DFT results

compound & space group & system & experiment & theory & calculated E$_{g}$ [eV] \\
\hline
HfZr$_{2}$S$_{2}$Se$_{4}$ & P3m1 & +1.5% biaxial strain in (0001), no Poisson relaxation & - & TASK & 1.29 \\
FrCs$_{2}$K$_{3}$Br$_{6}$ & C2/m & - & - & DD-RSH-CAM+SOC & 7.23 \\
La$_{6}$Tl$_{3}$In & Pmm2 & - & - & PBEsol & 0.00 \\
ceria (CeO2) & Fm-3m & +1% biaxial strain in the (111) plane & unstrained CeO2 (Fm-3m): band gap 3.2 eV (bulk) & DD-r2SCANH & 3.25 \\
YSeCl & F$\bar{4}$3m & - & - & vdW-DF-C09 & 2.35 \\
Tl3GaO4Cl4 & Fmm2 & - & - & GW (G0W0 from r2SCAN) & 2.02 \\
Y$_{3}$PdAg$_{2}$ & P4/mmm & - & - & HSE06 & 0.00 \\
tungsten telluride & R3m & biaxial ε$_{∥}$ = +1.5%, (0001) plane & WTe2 (1T', 6-layer polytype): band gap 0.06 eV (quantum spin Hall monolayer on bilayer graphene/6H-SiC, ARPES) & DD-RSH-CAM & 1.07 \\
ordered Ti$_{0.8}$Zr$_{0.2}$ & I4/m & - & - & r2SCAN & 0.00 \\
Ge3Si5 & I-42m & - & - & HSE06 & 1.04 \\
Sn2WMoTe8 & P3m1 & - & - & HSEsol & 0.00 \\
trigonal Cu4SSeTe2 & P3m1 & (10-10)-plane biaxial strain: +3%, cell clamped out of plane & - & HSE06 & 0.00 \\